Crystal; Symmetry; Theory; Remark; Result
NiAs-type PtBi; P63/mmc; r2SCAN; without LO-TO splitting; highest-frequency Γ mode without LO–TO splitting 166 1/cm
Rb2PbCdI6; P4/mmm; HSE06; -; computed lowest direct band-gap energy E_dir 2.167 eV